hexagonal lanthanum oxide [P-3m1, trigonal], Zr_La-Ge_La pair, lowest formation energy configuration for each q
functional: HSE06
remark: not checked against measurements
trace of the relaxation volume tensor for q = +2, EF at the VBM: -4.3 Å^3
trace of the relaxation volume tensor for q = +2, EF at the CBM: -2.6 Å^3
strain derivative of the defect formation energy, dE_f/dε, for biaxial tension in the (001) plane, q = +2, EF at the VBM: 361 meV/%
dE_f/dε for uniaxial stress ∥ [100] (ε > 0 in tension, q = +2, EF = E_VBM, min. over orientations): 60 meV/%
max. dE_f/dε over orientations (uniaxial stress ∥ [100], tensile ε > 0, q = +2, EF = E_VBM): 65 meV/%

cubic boron arsenide, Au_i center, lowest-energy structure on the migration pathway
functional: HSE06
remark: not checked against measurements
trace of the relaxation volume tensor for q = +1, EF at the VBM: 26.7 Å^3
trace of the relaxation volume tensor for q = +1, EF at the CBM: 25.6 Å^3

alpha-quartz silica, O_i-Ge_Si pair, lowest formation energy configuration for each q
functional: HSE06
remark: not checked against measurements
trace of the relaxation volume tensor for q = -2, EF at the VBM: 35.5 Å^3
trace of the relaxation volume tensor for q = -2, EF at the CBM: 1.8 Å^3
strain derivative of the defect formation energy, dE_f/dε, for biaxial tension in the (001) plane, q = -2, EF at the VBM: -191 meV/%
dE_f/dε for uniaxial stress ∥ [100] (ε > 0 in tension, q = -2, EF = E_VBM, min. over orientations): -108 meV/%
max. dE_f/dε over orientations (uniaxial stress ∥ [100], tensile ε > 0, q = -2, EF = E_VBM): -79 meV/%

ordered Hf0.5Zr0.5O2 [Pc, monoclinic], Si_Hf-Al_Zr pair, chemically ordered alloy, most stable configuration at every charge state
functional: HSE06
remark: not checked against measurements
trace of the relaxation volume tensor for q = -1, EF at the VBM: -5.9 Å^3
trace of the relaxation volume tensor for q = -1, EF at the CBM: -7.7 Å^3
strain derivative of the defect formation energy, dE_f/dε, for biaxial tension in the (001) plane, q = -1, EF at the VBM: 106 meV/%
dE^f/dε under [100] uniaxial tension, charge state -1, EF = EV: -74 meV/%

cubic Sc2O3 [Ia-3], F on O's site next to Zr on Sc's site, in its lowest form at each charge
functional: r²SCAN
remark: not checked against measurements
trace of the relaxation volume tensor for q = +1, EF at the VBM: 5.2 Å^3
trace of the relaxation volume tensor for q = +1, EF at the CBM: 6.6 Å^3

zinc-blende ZnSe [F-43m], Fe on Zn's site, in its lowest form at each charge
functional: DD-r2SCAN
remark: not checked against measurements
relaxation volume in charge state 0: 2.1 Å^3
slope of the defect formation energy versus biaxial strain in the (001) plane (tensile positive) for charge state 0: -7 meV/%
dE_f/dε (uniaxial stress ∥ [110], tensile ε > 0, q = 0): -4 meV/%

HfO2 [Pca21], Mg on Hf's site next to Zr on Hf's site, in its lowest form at each charge
functional: HSE06
remark: not checked against measurements
trace of the relaxation volume tensor for q = -2, EF at the VBM: 2.8 Å^3
trace of the relaxation volume tensor for q = -2, EF at the CBM: 0.0 Å^3
strain derivative of the defect formation energy, dE_f/dε, for biaxial tension in the (001) plane, q = -2, EF at the VBM: -30 meV/%
dE^f/dε under [100] uniaxial tension, charge state -2, EF = EV: 26 meV/%

zinc-blende gallium arsenide [F-43m, cubic], V_As-Si_As pair, lowest formation energy configuration for each q
functional: r²SCAN
relaxation volume in charge state 0: -9.8 Å^3
lower bound over defect orientations of the formation energy change per unit tensile biaxial strain in the (001) plane, defect charge 0: 20 meV/%
upper bound over defect orientations of the formation energy change per unit tensile biaxial strain in the (001) plane, defect charge 0: 92 meV/%
strain derivative of the defect formation energy for uniaxial stress along [110] (tensile strain positive), charge state 0, minimum over defect orientations: -7 meV/%
rate of change of the formation energy with uniaxial-stress tensile strain along [110], q = 0, highest value over orientations: 98 meV/%

Si2N2O [Cmc21], C on N's site next to C on N's site, in its lowest form at each charge
functional: DD-r2SCAN
remark: not checked against measurements
trace of the relaxation volume tensor for q = -1, EF at the VBM: 11.8 Å^3
trace of the relaxation volume tensor for q = -1, EF at the CBM: 1.7 Å^3

TaN (tantalum nitride) [P-62m, hexagonal], B trapped at a vacancy of N, boron with 5 Ta in its first coordination shell
functional: r²SCAN
remark: rough, from a coarse k-mesh
V_rel: 3.2 Å^3

4H-SiC [P63mc], Si on C's site next to vanadium (V, which isn't a vacancy) on Si's site, in its lowest form at each charge
functional: r²SCAN
remark: not checked against measurements
trace of the relaxation volume tensor for q = -1, EF at the VBM: 18.2 Å^3
trace of the relaxation volume tensor for q = -1, EF at the CBM: 17.9 Å^3
strain derivative of the defect formation energy, dE_f/dε, for biaxial tension in the (001) plane, q = -1, EF at the VBM: -541 meV/%
dE^f/dε under [100] uniaxial tension, charge state -1, EF = EV: -216 meV/%

zinc-blende cadmium telluride, P_Te center, lowest formation energy configuration for each q
functional: DD-r2SCAN
remark: not checked against measurements
trace of the relaxation volume tensor for q = -1, EF at the VBM: -23.2 Å^3
trace of the relaxation volume tensor for q = -1, EF at the CBM: -36.7 Å^3
strain derivative of the defect formation energy, dE_f/dε, for biaxial tension in the (001) plane, q = -1, EF at the VBM: 40 meV/%
dE^f/dε under [110] uniaxial tension, charge state -1, EF = EV: 20 meV/%

2H-aluminum nitride, Zn_Al-Be_Al pair, lowest formation energy configuration for each q
functional: r²SCAN
remark: the pair may not be bound; not checked against measurements
trace of the relaxation volume tensor for q = -2, EF at the VBM: 0.4 Å^3
trace of the relaxation volume tensor for q = -2, EF at the CBM: -13.1 Å^3
strain derivative of the defect formation energy, dE_f/dε, for biaxial tension in the (001) plane, q = -2, EF at the VBM: -207 meV/%
dE_f/dε for uniaxial stress ∥ [100] (ε > 0 in tension, q = -2, EF = E_VBM, min. over orientations): -76 meV/%
max. dE_f/dε over orientations (uniaxial stress ∥ [100], tensile ε > 0, q = -2, EF = E_VBM): -73 meV/%

ZrSiO4 [I41/amd], interstitial Ta, in the lowest form on its migration path
functional: HSE06
remark: not checked against measurements
trace of the relaxation volume tensor for q = +2, EF at the VBM: 15.8 Å^3
trace of the relaxation volume tensor for q = +2, EF at the CBM: 24.6 Å^3

C [Fd-3m], Al on C's site next to Si on C's site, in its lowest form at each charge
functional: HSE06
remark: the pair may not be bound
trace of the relaxation volume tensor for q = -1, EF at the VBM: 19.3 Å^3
trace of the relaxation volume tensor for q = -1, EF at the CBM: 18.4 Å^3
strain derivative of the defect formation energy, dE_f/dε, for biaxial tension in the (001) plane, q = -1, EF at the VBM: -995 meV/%
dE_f/dε for uniaxial stress ∥ [110] (ε > 0 in tension, q = -1, EF = E_VBM, min. over orientations): -523 meV/%
max. dE_f/dε over orientations (uniaxial stress ∥ [110], tensile ε > 0, q = -1, EF = E_VBM): -463 meV/%

germanium-I, In_Ge-Bi_Ge pair, lowest formation energy configuration for each q
functional: DD-r2SCAN
relaxation volume in charge state 0: 26.8 Å^3
slope of the defect formation energy versus biaxial strain in the (001) plane (tensile positive) for charge state 0: -161 meV/%
strain derivative of the defect formation energy for uniaxial stress along [110] (tensile strain positive), charge state 0, minimum over defect orientations: -84 meV/%
rate of change of the formation energy with uniaxial-stress tensile strain along [110], q = 0, highest value over orientations: -75 meV/%